Calculations on O-covered RuAl(110) at a coverage of 12.0 O atoms/nm², starting from the clean surface (surface unit cell of 1.00 nm²) with RPBE//r2SCAN+rVV10 (remark: a rebuilt layer, which a real surface needn't reach; r2SCAN+rVV10 missed its lab check on level shifts; r2SCAN+rVV10's magnetism here may be an artefact; this coverage is unstable against its neighbours, or a lower structure was missed) yield a work function Φ of 4.62 eV and a Δφ vs. the unmodified surface of 0.04 eV.

Calculations on a free-standing 2.27 nm thick (110) film of tungsten disilicide [#139] (number of atomic layers N = 10) with PBEsol on rescaled r2SCAN geometries (remark: this method missed its lab check on elements' work functions) yield a work function of 4.36 eV.

With r2SCAN, we obtain for a free-standing 0.74 nm thick (100) film of rhodium aluminide [#221] (5 atomic planes, top and bottom surfaces terminated by aluminum) (remark: this method missed its lab check on elements' work functions; magnetic here, unlike the bulk, perhaps spuriously) a work function of 4.03 eV.

Calculations on CH3/RhSi(011) adlayer system with Si termination (MnP-type, b < a < c) (1.58 nm² surface supercell) with rev-vdW-DF2 (remark: a forced packing, past saturation) yield an eΦ at an adsorbate coverage of 11.4 per nm² of 4.18 eV and a mean Bader partial charge summed over each adsorbate, at 11.4 adsorbates per square nanometer of -0.41 e.

With RPBE on rescaled r2SCAN geometries, we obtain for a free-standing 1.17 nm thick (10-10) film of ruthenium [#194] (slab of 10 atomic layers cleaved to leave Ru 0.78 Å above the underlying plane on each face) (remark: this method missed its lab check on elements' work functions) a work function of 4.61 eV.

Calculations on a free-standing 0.67 nm thick (110) film of molybdenum [#229] (thickness: 3 atomic layers, adsorbate: Cl (ordered, top side only), coverage: 7.1 atoms/nm²) with r2SCAN (remark: this method missed its lab check on elements' work functions) yield a mean work function φ (upper and lower surfaces) of 4.63 eV.

Calculations on a free-standing 0.43 nm thick (100) film of Mo3Al [#223] (3-atomic-layer film, mixed Al–Mo termination at each surface) with r2SCAN (remark: this method missed its lab check on elements' work functions; magnetic here, unlike the bulk, perhaps spuriously) yield a work function of 4.68 eV.

Calculations on a free-standing 0.67 nm thick (100) film of trimolybdenum silicide [#223] (5-atomic-layer film, mixed Mo–Si termination at each surface) with r2SCAN (remark: this method missed its lab check on elements' work functions) yield a work function of 4.61 eV.